DFT results

cubic BeSiB in #216, lattice fixed to that of BeAlB | HISS | density of states within about 0.2 eV of the Fermi energy 0.307 states/eV per atom | avg. Fermi velocity v$_{F}$ 11.32 10⁵ m/s
BaPt3Ag2 in P6/mmm, on the lattice of BaPt3Cu2 | DFT (PBEsol) | density of states within about 0.2 eV of the Fermi energy 0.530 states/eV per atom
D022 TaPd$_{3}$ in #139, +3% (001) biaxial strain | WC | density of states within about 0.2 eV of the Fermi energy 0.398 states/eV per atom | avg. Fermi velocity v$_{F}$ 4.939 10⁵ m/s | E$_{strained}$ − E$_{unstrained}$ 25.08 meV per atom | mean in-plane normal stress in the tension-positive convention 8.227 GPa
tetragonal Mg$_{2}$TaIn in #123, lattice fixed to that of Mg$_{2}$HfIn | WC+SOC | density of states within about 0.2 eV of the Fermi energy 0.433 states/eV per atom | avg. Fermi velocity v$_{F}$ 4.363 10⁵ m/s
trigonal TiPtS$_{2}$Se$_{2}$ in #164, at a pressure of 1.5 GPa | BEEF-vdW | density of states within about 0.2 eV of the Fermi energy 0.182 states/eV per atom
hexagonal CaAg$_{3}$B in #187 | r2SCAN+SOC | density of states within about 0.2 eV of the Fermi energy 0.371 states/eV per atom
hexagonal Pt$_{2}$Te in #194 | WC | density of states within about 0.2 eV of the Fermi energy 0.484 states/eV per atom
monoclinic InAl$_{3}$N$_{2}$As$_{2}$ in #8 | r2SCAN+SOC | density of states within about 0.2 eV of the Fermi energy 0.088 states/eV per atom
ZrZnGe2 in P4/nmm | LDA (VWN) (remark: doubtful) | density of states within about 0.2 eV of the Fermi energy 0.215 states/eV per atom
1T-silicon ditelluride in #164, +2.4% biaxial strain parallel to (0001), zero out-of-plane strain | DFT-LDA | density of states within about 0.2 eV of the Fermi energy 0.514 states/eV per atom | avg. Fermi velocity v$_{F}$ 4.686 10⁵ m/s | E$_{strained}$ − E$_{unstrained}$ 11.79 meV per atom | mean in-plane normal stress in the tension-positive convention 2.938 GPa
orthorhombic In$_{4}$NAs$_{3}$ in #38, -0.75% (001) biaxial strain | v2-sregTM | density of states within about 0.2 eV of the Fermi energy 0.145 states/eV per atom
tetragonal ZrVNi$_{2}$Ge$_{4}$ in #99 | r2SCAN+rVV10 | density of states within about 0.2 eV of the Fermi energy 0.437 states/eV per atom | spin polarization P close to the Fermi level -30.30 % | maximum local spin moment 0.916 μB